Simulation summary

Co3NiSi8 (Cmmm), -1% uniaxial strain along [010] by r2SCAN → density of states N(E) averaged over approximately E_F ± 0.4 eV 0.241 states/eV per atom, strain energy 0.648 meV atom⁻¹, uniaxial stress (+ tensile, − compressive) -1.552 GPa
rock-salt NiO, (001) plane strained biaxially by +2.4%, remaining dimensions unchanged by PBE (remark: not the ground state; doubtful) → net magnetic moment μ 0.00 μB per atom